{"formula": "AgAu₂VSe₄", "sg": "P4̄2m, #111", "xc": "LDA", "remark": "doubtful: it includes the strain energy of another functional's geometry", "energy of mixing from Au3VSe4 and Ag3VSe4 in the P-43m structure [meV/atom]": 0.201}